Simulation summary

At the r2SCAN level, interstitial P in Pd (Fm-3m) (in equilibrium with P2 at 1 bar, compound phases excluded) (remark: not checked against measurements; run without spin, though r2SCAN would give the crystal moments; beyond the dilute limit, so only a formal value) shows a log10 of the equilibrium concentration of dissolved P in atoms per host atom at 100 °C of 24.6, a log10 of the equilibrium concentration of dissolved P in atoms per host atom at 400 °C of 11.4 and a log10 of the equilibrium concentration of dissolved P in atoms per host atom at 800 °C of 5.4.